Computed values

LaCoGeH (P4/nmm) by PBEsol -> computed E_g 0.00 eV